Calculated properties

Q: What does vdW-DF-cx give for trigonal Se (+1% biaxial strain in the (0001) plane)?
A: The ΔE vs. the undeformed cell is 0.520 meV per atom and the mean biaxial stress (tension positive) is 0.324 GPa.

Task: estimate the SevenNet-0+D3(BJ) (machine-learned potential) result for Bi5AsSe3Te3 [P3m1] (+3% biaxial strain in the (0001) plane).
Answer: ΔE vs. the undeformed cell 8.344 meV per atom and mean biaxial stress (tension positive) 1.425 GPa

Q: What does PBE give for a 2D sheet of ordered W0.5Mo0.5S2 (-0.75% uniaxial strain in its plane, at right angles to a shortest lattice vector)?
A: The ΔE vs. the undeformed cell is 0.663 meV per atom and the σ2D (uniaxial, tensile positive) is -0.993 N/m.

Q: What does MACE-MPA-0 (machine-learned potential) give for Co2Ni5Al7 [P2/m] (+1.2% biaxial strain in the (010) plane)?
A: The ΔE vs. the undeformed cell is 2.122 meV per atom and the mean biaxial stress (tension positive) is 2.386 GPa.

Q: What does EAM (force field) give for Fe2Co3Pt [Cmmm] (-2% uniaxial strain along [001])?
A: The ΔE vs. the undeformed cell is 1.440 meV per atom and the applied uniaxial stress (σ > 0 for tension) is -2.025 GPa.

Task: estimate the MACE-MPA-0 (machine-learned potential) result for Hf5N5O2 [C2/m] (-0.5% uniaxial strain along [010]).
Answer: ΔE vs. the undeformed cell 0.369 meV per atom and applied uniaxial stress (σ > 0 for tension) -2.037 GPa

Q: What does r2SCAN give for ordered In0.5Al0.5Sb [P-4m2] (-2.25% biaxial strain in the (001) plane)?
A: The ΔE vs. the undeformed cell is 7.970 meV per atom and the mean biaxial stress (tension positive) is -1.808 GPa.

Q: What does PET-OMat-S (machine-learned potential) give for ZrWCB [R3m] (+1.5% shear strain between [0001] and [1-100])?
A: The ΔE vs. the undeformed cell is 1.800 meV per atom and the σ_shear is 3.228 GPa.

Task: estimate the LDA result for ordered In0.75Ga0.25N [Pm] (+1.5% biaxial strain in the (001) plane, other dimensions held).
Answer: ΔE vs. the undeformed cell 6.001 meV per atom and mean biaxial stress (tension positive) 5.020 GPa

Task: estimate the PBEsol result for SrSnO2 [P21/m] (+2.25% shear strain between [001] and [010]).
Answer: ΔE vs. the undeformed cell 0.990 meV per atom, σ_shear 0.690 GPa and hole conductivity effective mass (directional harmonic mean) 2.958 m0

Task: estimate the PBEsol result for In5P3As2 [R3m] (+1% uniaxial strain along [0001]).
Answer: ΔE vs. the undeformed cell 0.781 meV per atom and applied uniaxial stress (σ > 0 for tension) 0.979 GPa

Q: What does PET-OMat-S (machine-learned potential) give for Si6GeC5 [P31m] (-1% biaxial strain in the (0001) plane)?
A: The ΔE vs. the undeformed cell is 3.487 meV per atom and the mean biaxial stress (tension positive) is -4.785 GPa.

Q: What does SevenNet-0 (machine-learned potential) give for alpha-Ca (-3% uniaxial strain along [001])?
A: The ΔE vs. the undeformed cell is 1.423 meV per atom and the applied uniaxial stress (σ > 0 for tension) is -0.351 GPa.

Q: What does rSCAN give for MgSiN2 [R3m] (+1.5% biaxial strain in the (0001) plane)?
A: The ΔE vs. the undeformed cell is 6.035 meV per atom and the mean biaxial stress (tension positive) is 5.969 GPa.

Task: estimate the PBEsol result for ordered W0.5Mo0.5N [P3m1] (+3.6% uniaxial strain along [11-20], other dimensions held) (remark: doubtful).
Answer: ΔE vs. the undeformed cell 24.31 meV per atom

Q: What does LDA give for Se3Cl2 [P21/c] (+2.4% uniaxial strain along [100])?
A: The ΔE vs. the undeformed cell is 0.924 meV per atom and the applied uniaxial stress (σ > 0 for tension) is 0.584 GPa.